Calculated properties

Task: estimate the r2SCAN meta-GGA result for the strontium thorium vanadium oxide SrThV2O8 [I-4m2, #119].
Answer: strontium electric field gradient (Vzz) 2.53 ×10²¹ V/m², EFG asymmetry parameter η at the Sr site 0.00, absolute value of eQV_zz/h at the strontium nucleus 18.7 MHz, highest NQR transition frequency for Sr 3.11 MHz, thorium electric field gradient (Vzz) -7.48 ×10²¹ V/m² and EFG asymmetry parameter η at the Th site 0.00

Task: estimate the r2SCAN meta-GGA result for Gd3Zn11 [Immm].
Answer: magnetization 1.07 T and spin polarization ratio at the Fermi level -11 %

Q: What does r2SCAN meta-GGA give for Hf3Cu4Ga4 [Immm]?
A: The Hf 5d projected DOS at the Fermi level (states/eV per Hf atom) is 0.56, the Cu 3d projected DOS at the Fermi level (states/eV per Cu atom) is 0.11, the Ga 4s projected DOS at the Fermi level (states/eV per Ga atom) is 0.014 and the Ga 4p projected DOS at the Fermi level (states/eV per Ga atom) is 0.21.

Q: What does r2SCAN meta-GGA give for NiSbAs [P2/m, #10]?
A: The volume per atom is 18.7 Å3/atom.